Calculated properties

When CH3CHI adsorbed on Ru(0001) precovered with 9.8 CO per nm² (1.02 nm² cell) is calculated with RPBE//rev-vdW-DF2 (remark: the same calculation in rev-vdW-DF2 missed its lab check on clean surfaces; an adsorbed state may be short-lived), the energy of formation from CH4(g), HI(g) and H2(g) is 3.45 eV and the shift in adsorption energy vs. the clean surface (positive if weaker) is 0.12 eV.